Computed values

formula; symmetry; system; method; distance between Y and its closest neighboring atom in the bulk [angstrom]; Löwdin partial charge of Y in bulk material [e]
Rh; Fm-3m; Y on Rh's site at the 1/2⟨110⟩ edge dislocation, Burgers vector 1/2⟨110⟩, line along ⟨112⟩, glide plane (111), one defect per 9.3 Å of line; PBEsol; 2.74; -0.18